Simulation summary

r²SCAN+rVV10 predicts that orthorhombic FeInUSe3 [Cmcm, No. 63] has a modulus of the Fe atomic spin moment with SO coupling of 3.11 μB, a modulus of the U atomic spin moment with SO coupling of 2.04 μB and a total ms (with SOC) of 1.10 μB per formula unit.
r2SCAN gives tetragonal Ba5Ga3 [I4/mcm, No. 140] a Ba 5p orbital occupancy per atom of 6.0, a DOS-weighted average of E − EF over occupied Ba 5p states of -14.29 eV, a Ga 4s orbital occupancy per atom of 1.6, a DOS-weighted average of E − EF over occupied Ga 4s states of -5.49 eV, a Ga 4p orbital occupancy per atom of 3.1 and a DOS-weighted average of E − EF over occupied Ga 4p states of -0.92 eV.
r²SCAN shifted to the HSE06 gap gives tetragonal NaCaOF [P4/mmm, No. 123] a RI (long-wavelength limit) of 1.61, a clamped-ion dielectric permittivity ε(∞) of 2.58, a 589 nm refractive index of 1.63, a birefringence in the long-wavelength limit of 0.083, a Δn at 589 nm of 0.089 and an Abbe coefficient of 46.
r²SCAN+rVV10 predicts that triclinic C16H28N2NiO10S4 [P-1, No. 2] has an average volume per atom of 9.3 Å^3/atom.
r²SCAN+rVV10 gives monoclinic BSF [P21/m, No. 11] an electron density-of-states effective mass of 1.7 m_e, an effective density of states for electrons at room temperature of 5.5e+19 per cm³, an energy distance from the lowest conduction band to the next of 2.13 eV, an effective hole mass of 0.56 m_e, an effective hole mass for density of states calculations of 2.6 m_e and a NV (300 K) of 1.1e+20 per cm³.
r2SCAN predicts that hexagonal Ba2ZnGe3 [P63/mmc, No. 194] has a color coordinate L* of 72, an a* of 3, a CIE 1976 b* coordinate of -1 and a chroma C* of 4.
r2SCAN gives tetragonal YZrRh2 [P4/mmm, No. 123] an average volume per atom of 18.9 Å^3/atom.
r²SCAN+rVV10 gives triclinic C24H20I2N4O10 [P-1, No. 2] a ΔE(VB1–VB2) of 0.73 eV.
r²SCAN+U gives triclinic MgCrO3 [P-1, No. 2] a C11 of 340 GPa, a C12 of 146 GPa, a C13 of 100 GPa, a C22 of 322 GPa, a C23 of 94.6 GPa and a C33 of 283 GPa.
r2SCAN gives cubic LiCe(BH4)3Cl [I-43m, No. 217] a Ce local moment of 0.92 μB.
r2SCAN gives ScHfPtZn [F-43m] a shortest Hf–Pt distance of 2.86 angstrom, a shortest Sc–Pt distance of 2.86 angstrom and a shortest Sc–Zn distance of 2.86 angstrom.
r2SCAN gives Sc2ZrAl5 [I4/mmm] an average scandium spin moment with its induced spin polarisation included of 0.31 μB.